DFT results

The (210) surface plane of half-Heusler HfNiSn (without spin polarization) was studied in DFT-r2SCAN, where its surface energy γ equals 2.20 J/m².